{"formula": "oxygen vacancy near the interface of silicon (110) with SiO2", "case": "a-SiO2 side, 2.6 Å from interface 2, site with 2 Si nearest neighbors", "xc": "DFT-HSE06", "remark": "one site in one model; one charge is only metastable; its rebonding leaves an atom further out short of a bond; this method missed its lab check", "energy of the +2/0 charge transition level above the valence-band maximum of silicon [eV]": -0.43, "distance of the (+2/0) trap level below EC of Si [eV]": 1.55, "(+2/0) charge transition level above the a-SiO2 VBM [eV]": 3.17, "EC − Et (+2/0, a-SiO2) [eV]": 4.30}